First-principles data

Q: What does PET-OMat-S (machine-learned potential) give for Ag2AuIn4 in C2/m?
A: The atomic volume is 24.2 Å³ per atom.

Q: What does OFR2 give for Au3VS3Te in R3m?
A: The directionally averaged hole effective mass (harmonic mean) is 0.426 mₑ.

Q: What does DFT (PBEsol) give for AgCsSe2Zn in Cmme?
A: The directionally averaged hole effective mass (harmonic mean) is 0.767 mₑ, the Voigt–Reuss–Hill shear modulus is 9.11 GPa, the modulus of elasticity (Hill average) is 23.86 GPa, the Poisson's ratio ν_H in the Hill approximation is 0.309 and the longitudinal acoustic velocity (polycrystalline average) is 2.452 km/s.

Q: What does MACE-MPA-0 (machine-learned potential) give for CdCu2SeSnTe3 in Cm (uniaxially strained by -1% along [100])?
A: The atomic volume is 29.6 Å³ per atom.